Simulation summary

Formula, Symmetry, System, Method, Result
rubidium hexafluoroplatinate(IV), P-3m1, (10-10) surface, DFT-r2SCAN, surface energy σ 0.25 J m⁻²
VTiB2, Amm2, -, DFT-PBEsol, magnetic moment per atom 0.00 μB per atom